When Ba₂SiSb₄ in C2/m, #12 is calculated with r2SCAN, the net spin moment is 0.00 μB per atom.